{"formula": "H-covered Si(110) with one adatom bound to each topmost Si", "case": "etch step (*Si)(*SiH)2SiCl + HCl(g) → (*Si)(*SiH)SiCl2 + *SiH2 (HCl breaking the Si-Si chain bond), periodic slab with a lateral area of 1.25 nm²", "xc": "r2SCAN+rVV10", "new Si-Cl bond length in the product [Å]": 2.10, "new Si-H bond length in the product [Å]": 1.51}